DFT results

L10 NiFe (space group P4/mmm), +0.5% uniaxial strain along [100]
functional: EAM (force field)
E$_{strain}$: 0.181 meV atom⁻¹
uniaxial stress (tension positive): 1.104 GPa

half-Heusler FeTaSb
functional: PBEsol
stiffness matrix element C44: 82.06 GPa
Hill-averaged Poisson ratio: 0.287
speed of sound (longitudinal, polycrystalline): 5.283 km/s
isotropic aggregate V$_S$: 2.889 km/s
Debye temperature from elastic wave velocities: 372.1 K

rhombohedral tetraaluminium tricarbide, under uniaxial strain of +3% in the [0001] direction, other dimensions fixed
functional: PBEsol
nearest-neighbor distance averaged over all atoms: 1.992 Å
minimum first-shell coordination distance d$_{min}$ of C: 1.960 Å
longest C bond length in the first coordination shell: 2.249 Å

ordered Ge$_{0.5}$Si$_{2.5}$N$_4$ (space group Pm, #6), +6.75% shear deformation between [010] and [001]
functional: GFN1-xTB (tight binding)
m$_e$*: 0.91 m₀

BaKI$_3$ (space group R-3, #148)
functional: PET-OMat-S+D3(BJ) (machine-learned potential)
Debye temperature from elastic wave velocities: 72.66 K

MnAl (manganese aluminum) (space group Pm-3m, #221), in the MnFe lattice
functional: PBE
net magnetic moment μ: 0.91 μB/atom

In$_3$ScB$_3$ (space group R3m, #160), +1.5% equibiaxial strain in (0001)
functional: PBEsol
ε$_{zz}$ (z normal to the (0001) plane): -1.160 %

VKTl$_2$F$_6$ (space group Fm-3m, #225)
functional: RPBE
remark: doubtful: it includes the strain energy of another functional's geometry
E$_{form}$: -2.37 eV/atom

ordered YGaAl$_{0.5}$In$_{0.5}$N$_3$ (space group P1, #1), +1.5% [001] uniaxial strain
functional: LDA
m$_e$*: 0.38 m₀

SnHfSSe$_3$, 2D form
functional: HSEsol
remark: doubtful: the step to a band edge, which was taken from another method's bands, may not hold here
calculated lowest direct band-gap energy E$_{dir}$: 1.150 eV

Co$_2$W$_2$CS (space group Pmn2$_1$, #31), +3% [010] uniaxial strain
functional: SevenNet-0 (machine-learned potential)
cell volume per atom: 11.6 Å3/atom

Bi$_3$In$_4$Sb (space group P-43m, #215)
functional: LDA
Hill-averaged shear modulus G$_H$: 15.59 GPa
Young's modulus (Voigt–Reuss–Hill average): 41.48 GPa
stiffness matrix element C11: 54.99 GPa
stiffness matrix element C12: 33.80 GPa
stiffness matrix element C44: 20.18 GPa
Hill-averaged Poisson ratio: 0.331

ZrVSi2 (space group Pmn21)
functional: PBE
calculated band-gap energy: 0.00 eV

wurtzite ZnO (space group P63mc), +5.4% shear strain between [0001] and [11-20]
functional: PBEsol
calculated band-gap energy: 0.66 eV
experiment: unstrained ZnO (P63mc): band gap 3.4 eV (0 K)

ordered Sn$_{0.5}$Ge$_{0.5}$O$_2$ (space group Cmmm, #65), under uniaxial strain of +1.6% in the [100] direction, other dimensions fixed
functional: LDA
calculated lowest direct band-gap energy E$_{dir}$: 0.334 eV

ordered Cd$_{0.5}$Hg$_{0.5}$S$_{0.5}$Se$_{0.5}$ (space group P3m1, #156)
functional: PBE
E$_{form}$: -0.38 eV/atom

C$_3$Si$_5$ (space group P3m1, #156)
functional: PBE
mean density of states in a window of roughly ±0.2 eV centred on E$_F$: 0.224 states/eV per atom

ordered In$_{0.4}$Sc$_{0.6}$N (space group Immm, #71), in the Y$_2$Sc$_3$N$_5$ lattice
functional: PBE
calculated band-gap energy: 1.04 eV

Al$_6$Se$_5$S, 2D form, under an in-plane biaxial strain of +0.5%
functional: LDA
ionisation energy: 5.98 eV

InGaAl2O6 (space group Cm), -1% biaxial strain in the (001) plane
functional: LDA
calculated lowest direct band-gap energy E$_{dir}$: 2.759 eV

TaBiBa$_2$O$_6$ (space group P4/mmm, #123), P = 16 GPa
functional: LDA
cell length a: 4.117 Å
length of lattice vector c: 8.230 Å
density: 9.054 g/cc
nearest-neighbor distance averaged over all atoms: 2.178 Å
minimum first-shell coordination distance d$_{min}$ of O: 1.895 Å
longest O bond length in the first coordination shell: 2.058 Å

Nb$_2$Ta$_2$HfC$_5$ (space group Cm, #8), +1.6% equibiaxial strain in (001)
functional: PBEsol
remark: doubtful
E$_{strain}$: 12.34 meV atom⁻¹

Mn3Co (space group P4/mmm)
functional: vdW-DF-C09
remark: doubtful
E$_{form}$: 0.09 eV/atom

Co$_4$MoTi (space group F-43m, #216)
functional: PET-OMat-S (machine-learned potential)
remark: without LO-TO splitting
ω$_{max}$(Γ): 378 1/cm

ThAu (space group Cmcm), +0.5% biaxial strain in the (001) plane
functional: PBEsol
cell volume per atom: 25.2 Å3/atom

GaAlP2 (space group R3m)
functional: PBEsol
softest optical mode frequency at q = 0 (negative if unstable): 71.50 1/cm
average high-frequency dielectric constant: 9.437
zero-frequency electronic refractive index (directional average): 3.072

Mg4InNbO8 (space group I-4)
functional: PBE
density: 3.652 g/cc
nearest-neighbor distance averaged over all atoms: 1.913 Å
cell length a: 7.401 Å
length of lattice vector c: 7.188 Å
average distance from the In site to its 4 nearest neighbors: 2.057 Å

Co$_5$RhW$_2$ (space group Amm2, #38), +2% equibiaxial strain in (100)
functional: PBEsol
net magnetic moment μ: 0.19 μB/atom

NiClI (space group R3m, #160), P = 1 GPa
functional: LDA
remark: without LO-TO splitting
ω$_{max}$(Γ): 237 1/cm

NbWS$_3$Se (space group Pm, #6)
functional: PBE+D3(BJ)
E$_{form}$: -0.96 eV/atom

ordered CuS$_{0.5}$Se$_{0.5}$ (space group P3m1, #156)
functional: r2SCAN
remark: doubtful: it includes the strain energy of another functional's geometry
E$_{form}$: -0.24 eV/atom

LaCs$_3$I$_3$Br$_3$ (space group R3m, #160), P = 1 GPa
functional: PBE
cell volume per atom: 52.5 Å3/atom